Calculated properties

* NbMo4Pt2Cu (P-4m2): r2SCAN+SOC density of states within about 0.4 eV of the Fermi energy 0.722 states/eV per atom